Formula; System; Method; Remark; Result
W(110), with half a layer of O in threefold hollows (2×1); "HfCl4 adsorbed on a full inhibitor layer of aniline (bound by aniline → C6H6N* + ½ H2; 3.5 per nm²), 1.70 nm² cell"; rev-vdW-DF2//r2SCAN+rVV10; not checked against measurements; ΔE_ads for the molecularly adsorbed state (negative = stable) -0.33 eV
clean NiAl(110) surface; "MoCl5 adsorbed on a full inhibitor layer of butanethiol (bound by BuSH → C4H9S* + ½ H2; 6.5 per nm²), surface cell area 0.92 nm², p = 10 Pa"; transition-state theory on rev-vdW-DF2//r2SCAN+rVV10; "not checked against measurements; the adsorbed precursor is ionized, so this holds only at about one per cell; with estimated vibrations"; common logarithm of the fraction of sites occupied by the intact molecule at equilibrium at 400 °C, disregarding reactions -6.1
bare Mo(110) surface; "reaction ZnEt2 → ZnEt* + Et* (ZnEt2 = diethylzinc) at a full inhibitor layer of butanethiol (bound by BuSH → C4H9S* + ½ H2; 5.9 per nm²), slab cell with a surface area of 1.54 nm²"; optB88-vdW//r2SCAN+rVV10; "not checked against measurements; the inhibitors move aside, over an unknown barrier"; reaction energy with the products still adsorbed, referenced to the separated reactants 0.78 eV
amorphous Al2O3 with 7.2 OH per 100 Å² of surface; "reaction C8H11O2Si* + H2 → C8H12O2Si + H* at a full inhibitor layer of trimethoxy(phenyl)silane (bound by SiPh(OMe)3 + H* → SiC8H11O2* + CH4O; 1.8 per nm²), surface cell area 1.11 nm², p = 10 Pa"; transition-state theory on optB88-vdW//r2SCAN+rVV10; "r2SCAN+rVV10 missed its lab check on layers' densities and losses; a higher saddle may lie on the way; one patch of a glass that a learned potential made; the slab has a lower form"; "kB T² d ln k/dT for the reaction from the adsorbed state at 250 °C 2.07 eV; base-10 logarithm of the unimolecular rate constant from the adsorbed state in s⁻¹ at 250 °C -9.4; log10 of the probability of reaction per gas-surface collision at 250 °C -22.7"
amorphous HfO2 bearing 6.7 fluorine atoms per square nanometer; "bis(ethylcyclopentadienyl)ruthenium adsorbed on a full inhibitor layer of aniline (bound by aniline → aniline*; 3.3 per nm²), less one molecule per cell,, slab cell with a surface area of 1.19 nm²"; optB88-vdW//r2SCAN+rVV10; "not checked against measurements; one patch of a glass that a learned potential made; the slab has a lower form"; ΔE_ads for the molecularly adsorbed state (negative = stable) -1.37 eV
amorphous Si3N4 with 4.3×10¹⁴ cm⁻² NH2 and 4.3×10¹⁴ cm⁻² NH; bis(N,N'-diisopropylacetamidinato)cobalt adsorbed, slab cell with a surface area of 2.33 nm²; ωB97M-V//r2SCAN+rVV10; "not checked against measurements; one patch of a glass that a learned potential made; the slab has a lower form"; ΔE_ads for the molecularly adsorbed state (negative = stable) -1.40 eV
Ge(100)-(2×1), with one H on each dimer atom; reaction aniline → NHPh* + H* (by N-H scission), 1.28 nm² cell; r2SCAN+rVV10; not checked against measurements; reaction energy from the separated reactants to the adsorbed products, with the surface annealed 0.02 eV
(101) face of α-cristobalite (SiO2) bearing 4.9 single silanol groups per square nanometer; "reaction O-[C3H9Si]* + HfCl4 → O-HfCl3* + [C3H9Si]Cl at a full inhibitor layer of (dimethylamino)trimethylsilane (bound by SiMe3(NMe2) + H* → SiC3H9* + C2H7N; 2.5 per nm²), less one molecule per cell,, surface cell area 1.63 nm², p = 10 Pa"; transition-state theory on ωB97M-V//r2SCAN+rVV10; "not checked against measurements; with estimated vibrations"; base-10 logarithm of the unimolecular rate constant from the adsorbed state in s⁻¹ at 250 °C -6.6
Cu2O(100) with 5.6 bridging OH per nm² (a model of copper's native oxide), carrying the product of Mo(cht)(CO)3 → Mo(cht)(CO)2* + CO; H2 adsorbed, surface cell area 1.43 nm², p = 10 Pa; transition-state theory on HSE06-D3(BJ)//r2SCAN+rVV10; "not checked against measurements; the reference surface relaxed to a lower form"; common logarithm of the fraction of sites occupied by the intact molecule at equilibrium at 250 °C, disregarding reactions -7.1
bare Co(0001) surface; "reaction CoCp2 → Co(C5H5)* + C5H5* (CoCp2 = bis(cyclopentadienyl)cobalt) at a full inhibitor layer of acetic acid (bound by AcOH → C2H3O2* + ½ H2; 6.8 per nm²), less one molecule per cell,, slab cell with a surface area of 1.47 nm²"; optB88-vdW//r2SCAN+rVV10; "not checked against measurements; a structure isn't fully relaxed; from a constrained structure, not a true saddle; the inhibitors move aside, over an unknown barrier"; "apparent activation energy relative to the separated reactants 3.39 eV; inhibitor-induced shift in transition-state energy (inhibited minus uninhibited surface, each at its best site) 4.22 eV"
amorphous MoO3 with 4.1 OH per nm² (a model of molybdenum's native oxide), carrying the product of Mo(MeCp)(CO)2(NO) → Mo(MeCp)(CO)(NO)* + CO; reaction Mo(MeCp)(CO)(NO)* + H2 → MoH(CO)(NO)* + MeCpH, slab cell with a surface area of 1.46 nm²; optB88-vdW//r2SCAN+rVV10; "not checked against measurements; its electronic state is in doubt; one patch of a glass that a learned potential made; the precursor's own reaction is doubtful"; "energy of the separated products relative to the separated reactants 1.67 eV; product desorption energy 1.16 eV"
bare Cu(111) surface; (benzene)(1,3-cyclohexadiene)ruthenium adsorbed, surface cell area 0.88 nm², p = 10 Pa; transition-state theory on rev-vdW-DF2//r2SCAN+rVV10; this method missed its lab check on desorption; common logarithm of the fraction of sites occupied by the intact molecule at equilibrium at 250 °C, disregarding reactions -7.3